Simulation summary

rhombohedral Fe9Ta2La [R-3m] by r2SCAN meta-GGA → NN Fe–Fe separation 2.39 Å, Ta–Fe nearest-neighbor distance 2.80 Å, La–Fe nearest-neighbor distance 2.87 Å
tetragonal Au12Ag3Ni [P4/mmm] by r2SCAN meta-GGA → volume per atom 17.0 Å3/atom
cubic CrMg6S8 [Fm-3m] by r2SCAN meta-GGA → log-log slope of magnetic moment versus volume 0.66, hydrostatic bulk modulus 70.5 GPa
rhombohedral AgPt3Y4 [R-3m] by r2SCAN meta-GGA → (ρλ)_max (worst transport axis) 13.3 ×10⁻¹⁶ Ω m²